Computed values

Calculations on NaPaCl5 [C2/c] with r2SCAN+rVV10 yield a mean Na Bader volume of 10.2 Å³, a mean Pa Bader volume of 19.8 Å³ and a mean Cl Bader volume of 35.5 Å³.

With r2SCAN, we obtain for monoclinic Li2ZrO3 [C2/c] a valence-band separation Ev1 − Ev2 of 0.07 eV.

Calculations on tetragonal PbWO4 with r2SCAN yield a minimum W–O interatomic distance of 1.79 Å and a minimum Pb–O interatomic distance of 2.61 Å.

With r2SCAN+rVV10, we obtain for SrAtF [P4/nmm] a formation enthalpy of -3.03 eV per atom.

Calculations on PtAu3In2 [C2/m] with r2SCAN yield a reflectance at a wavelength of 450 nm of 62 %, a reflectance at a wavelength of 550 nm of 70 %, a reflectance at a wavelength of 633 nm of 77 % and a reflectance at a wavelength of 650 nm of 77 %.

Calculations on C6H8N2O2 [P-1] with r2SCAN+rVV10 yield a C 2p electron count per atom (filled states) of 2.5, a band center ε_2p − E_VBM of occupied C states of -5.01 eV, a H 1s electron count per atom (filled states) of 0.6, a band center ε_1s − E_VBM of occupied H states of -5.42 eV, an O 2p electron count per atom (filled states) of 4.7 and a band center ε_2p − E_VBM of occupied O states of -3.26 eV.

With r2SCAN, we obtain for HfPd3Au2 [Cmmm] a mean Hf Bader volume of 12.2 Å³, a mean Pd Bader volume of 16.3 Å³ and a mean Au Bader volume of 18.6 Å³.

With r2SCAN+rVV10, we obtain for La2MgSb4 [P-4m2] a theoretical E_gap of 0.00 eV.